rev-vdW-DF2//r²SCAN+rVV10 run on initially bare GaAs(110), after adsorbing 8.9 F per nm², reaction 1/2 F2(g) → F(surface), 1.35 nm² cell (remark: r2SCAN+rVV10 missed its lab check on metals; a rebuilt layer, which a real surface needn't reach) finished: mean energy of reaction for building up this coverage from zero = -3.32 eV, mean energy of reaction for raising the coverage from 5.9 per nm² to this value = -3.14 eV
PBE0-D3(BJ) on a saddle from the learned potential OrbMol-v2 run on gas-phase protolysis Ru(CH3)Cp(CO)2 + HCOOH → Ru(HCOO)Cp(CO)2 + CH4 (remark: not checked against measurements; DFT didn't confirm this saddle) finished: electronic energy of the transition state for step 2 of 2 on the singlet pathway relative to the separated reactants = 112.3 kJ mol⁻¹
harmonic transition-state theory on r²SCAN+rVV10//rev-vdW-DF2 run on reaction Mo(PhEt)2* + O* → Mo(PhEt)* + cyclo[C(CH2CH3)(O)CHCHCHCHCH]* on Mo(110), PhEt: ethylbenzene (remark: the same calculation in rev-vdW-DF2 missed its lab check on barriers; an adsorbate's ring lies on the surface, and has nearly left its metal; the path may rise further; only an estimate, as no saddle converged) finished: log10 of the reverse reaction rate per site in s⁻¹ at unit coverages and 300 °C = -14.8
HSE06 run on Ca on Ga's site with added H near the interface of Al2O3 on GaN(0001), Ga-face GaN(0001)/Al2O3, interface no. 1, 3.3 Å on the GaN side (remark: one site in one model; a metastable level; involves a charge at which the stack's own anions bond to each other; this method missed its lab check) finished: ε(+2/+1) − E_VBM, GaN = 0.54 eV
r²SCAN on HSE06 geometries run on gallium(III) nitride, Be_Ga-Fe_Ga pair, charge -1, spin 5/2, about C1 symmetry, nucleus: Ga with 4 N at 1.94 to 1.96 Å, 3.21 Å from the atom with the most spin, mean of 2 alike (remark: the isotropic part lacks core polarization; in a test radical the isotropic part was over 25% off the all-electron value) finished: ⁶⁹Ga isotropic hyperfine coupling = 7.09 MHz, dipolar hyperfine coupling T(⁶⁹Ga) (A∥ = A_iso + 2T) = 0.91 MHz
HISS run on beta-silicon nitride, B_Si-C_N pair, N sublattice position coordinated by 3 Si atoms, mean separation 1.73 Å, total spin magnetization 0 μB (charge state +2), 1 μB (charge state +1) (remark: this method missed its lab check) finished: (2+/+) thermodynamic transition level above the valence band edge = 0.56 eV, (2+/+) thermodynamic transition level below the conduction band edge = 6.07 eV
DD-PBE0 on HSE06 geometries run on monoclinic zirconium dioxide, La_Zr-Ti_Zr pair, charge -2, spin 1/2, about C1 symmetry, nucleus: Zr with 7 O at 2.05 to 2.32 Å, 3.55 Å from the atom with the most spin (remark: hardly checked against measurements for such a metal; the isotropic part is numerically unsure by about 3 MHz; the isotropic part lacks core polarization) finished: a_iso(⁹¹Zr) = -4.18 MHz
r²SCAN+rVV10 run on defect pyrochlore RbNbO3, stress-free, space group Cc (remark: not checked against measurements; the defect-pyrochlore cell's phonons weren't tested) finished: min(a, b, c) = 10.690 Å, median of the lattice constants a, b and c = 10.704 Å, largest unit cell length = 10.727 Å, formula unit volume Vfu = 76.71 Å3, greatest distance of any atom from its ideal site = 0.14 Å
rev-vdW-DF2 run on clean rutile GeO2 (110) surface, ordered monolayer of the amine C8H19N (R-NH2 → RNH2*, R = octyl), Γ = 3.74 molecules nm⁻², 2/cell (remark: this kind of calculation missed its lab check; sensitive to the slab's thickness; such tilts were far too large) finished: average inclination of the tails to the substrate normal = 48.5 deg
r²SCAN ΔSCF run on amorphous Ga-Zn oxide (Ga:Zn = 2:1), defect-free, quenched sample 7 (remark: such values missed their lab check; a learned potential made the glass) finished: change in the mean core-level separation Eb(O 1s) − Eb(Ga 2p) compared with the β-Ga2O3 crystal = -0.06 eV, mean O 1s − Zn 2p core-level binding energy difference minus that of crystalline ZnO = 0.09 eV
HSE06 run on alpha-Al2O3 [R-3c], Ca on Al's site next to Zr on Al's site, charge +2, spin 1, about C1 symmetry, nucleus: Al with 6 O at 1.80 to 2.03 Å, 1.97 Å from the atom with the most spin, mean of 2 alike (remark: the isotropic part lacks core polarization) finished: isotropic hyperfine parameter a for ²⁷Al = -8.02 MHz, ²⁷Al anisotropic hyperfine constant b (A∥ = a + 2b) = -0.31 MHz
r2SCAN run on Sc-substituted polar orthorhombic HfO2 with Sc on 12.5% of cation sites and 3.12% of the O sites vacant to compensate it, (001) film, 0% biaxial strain, Hf28Sc4O62 SQS cell, homogeneous polarization switching via Pbcm with O crossing the cation planes (remark: the same calculation in r2SCAN+rVV10 missed its lab check; real films switch at far lower fields) finished: intrinsic switching field from the maximum slope of the energy path, forward = 16.9 MV/cm, intrinsic coercive field for backward switching, from the steepest slope of the energy path = 16.7 MV/cm
rev-vdW-DF2 run on SiH3N(CH3)2 adsorbate on tetragonal MoSi2(112) (Si termination) precovered with PF3 at 4.0 nm⁻², periodic surface cell of 1.24 square nanometres (remark: the surface itself rearranges; the layer rearranges into a lower form than its reference; an adsorbed state may be short-lived; the layer has a lower arrangement that the search missed; the search may have missed a lower arrangement of the layer) finished: intra-adsorbate C–N bond length = 1.46 Å, intra-adsorbate N–Si bond length = 1.70 Å, longest Si–H bond in the adsorbed species = 1.58 Å
HSE06 run on beta-gallium(III) oxide, Al_Ga-Be_Ga pair, charge 0, spin 1/2, on the Ga site with 4 O at a mean 1.84 Å and the Ga site with 6 O at a mean 2.00 Å, about C1 symmetry, nucleus: Al with 6 O at 1.88 to 2.00 Å, part of the defect, 4.68 Å from the atom with the most spin (remark: the isotropic part lacks core polarization) finished: ²⁷Al principal hyperfine constant Aii (smallest in magnitude) = -0.19 MHz, aluminum-27 A-tensor principal value ranked second by magnitude = -0.25 MHz, largest-magnitude principal component of A(²⁷Al) = 0.34 MHz
PBEsol ΔSCF on HSE06 geometries run on amorphous Al2O3 film on amorphous InGaZn4O7, added In atom (bonded to 5 O at 2.02 to 2.32 Å; 2.1 Å into the amorphous Al2O3 from the interface) at In on Al's site (charge 0; 2.1 Å into the amorphous Al2O3 from the interface) in a stack (remark: atoms' shifts narrowly missed their lab check; one small model of the interface; includes this model's interface dipole) finished: indium 3d binding energy minus its average over the interior of the amorphous InGaZn4O7 lacking the defect = 0.36 eV, initial-state component of the In 3d binding-energy shift, referenced to the average peak position inside the pristine a-InGaZn4O7 = 0.06 eV, core-hole relaxation contribution to the In 3d chemical shift vs. the defect-free a-InGaZn4O7 interior average = 0.30 eV
r²SCAN-D4//ωB97X-D3(BJ) run on the reactant complex of the gas-phase abstraction Ru(CH3)Cp(CO)2 + Cl → Ru(CH2)Cp(CO)2 + HCl, doublet (remark: not checked against measurements) finished: H_rel (298 K, separated reactants as zero) = -97.3 kJ mol⁻¹
PBEsol run on oxygen-deficient Al-doped rutile TiO2 (2 Ti-site Al and 1 O vacancy in 8 f.u.), most stable candidate in the search, (101) layer of P1 symmetry locked in plane to the SnO2 lattice, rutile prototype axes (remark: not checked against measurements; the film keeps a shear from its dopants' order) finished: a-axis length = 4.755 Å, b-axis length = 4.770 Å, lattice constant c = 2.909 Å
r²SCAN with HSE06 band edges run on Aurivillius-phase SBT [Cmc21, orthorhombic], Sn_Ta center, growth conditions chosen to minimise the dopant's formation energy, chemical potentials of -3.58 eV (Sn) and -8.93 eV (Ta) referenced to the elements (remark: not checked against measurements) finished: energy of formation for net charge +1 with the electron chemical potential at the VBM = 0.84 eV, energy of formation for net charge -1 with the electron chemical potential at the VBM = 2.20 eV, formation energy with the Fermi level at midgap = 0.32 eV
RPBE+D4 run on C substituting for Si at the coincidence interface of Pnma NiSi(010) with two sheets of graphene, solute coverage of one atom per 1.13 nm², surface unit cells matched 4:21, relative rotation 12.6°, 2.4% and 1% strain on graphene (remark: not checked against measurements; an idealized interface, with no sites tried inside the graphene; a lower, rearranged form isn't counted; the solute relaxes over 1 Å off that site) finished: impurity segregation energy at the most favourable site with respect to a substitutional lattice site in bulk NiSi (negative = exothermic) = -1.54 eV
r2SCAN run on layered hexagonal (held flat) AlN with Mg on 8.33% of the cation sites and Si on 8.33% of the cation sites, clamped to the wurtzite phase's (0001) plane at 0% biaxial strain, one quasi-random Al40Mg4Si4N48 cell (remark: not checked against measurements) finished: cell length a = 3.113 Å, c = 4.422 Å
DD-RSH-CAM run on triclinic ordered GeSe0.25S0.75 [P-1, triclinic], As_Se center, alloy with ordered site occupancies finished: d_min(As–Ge), q = 0 = 2.50 Å, Δr(As) from the lattice site, q = 0 = 0.11 Å, d_min(As–Ge), q = -1 = 2.52 Å, Δr(As) from the lattice site, q = -1 = 0.14 Å
harmonic transition-state theory on optB88-vdW//rev-vdW-DF2 run on decomposition of HCOOH* into HCOO* and H* over Ru(0001) with MeCp preadsorbed at 1.9 × 10¹⁴ cm⁻², periodic surface cell of 1.59 square nanometres (remark: the same calculation in rev-vdW-DF2 missed its lab check on clean surfaces' barriers; any barrier to entering the layer is left out) finished: log10 of the reactive sticking coefficient at 300 °C, neglecting site blocking by the layer = 0.0
HSE06 on r²SCAN geometries run on amorphous 1:4:1 indium-gallium-zinc oxide, O atom (bonded to 1 In and 3 Ga; 2.77 Å from the defect) at an O vacancy holding two H (charge 0; as two H on metals; the missing O was bonded to 3 Ga and 1 Zn; nearest metals Ga at 1.7 Å, Ga at 2.0 Å, Ga at 2.4 Å, Zn at 2.7 Å and Ga at 3.5 Å) (remark: such values missed their lab check; a learned potential made the glass) finished: ¹⁷O QCC (C_Q) = 3.51 MHz
r²SCAN+rVV10//rev-vdW-DF2 run on reaction (CH3)2NNH2* → N(CH3)2* + NH2* on Rh(111) precovered with 1.9 acac per nm², 1.57 nm² cell, acac: acetylacetonate (remark: the same calculation in rev-vdW-DF2 missed its lab check on clean surfaces' barriers; the slab's lower magnetic state isn't used; the clean surface's cell may differ in width) finished: ΔEa,app (covered − clean), with gas-phase reference states = 0.16 eV